Simulation summary

Hf6ZnBi2 (P-62m) / mBEEF / ΔE_f -0.23 eV atom⁻¹
intermetallic Rh4Ir (R-3m) / PBEsol / ΔE_f -0.01 eV atom⁻¹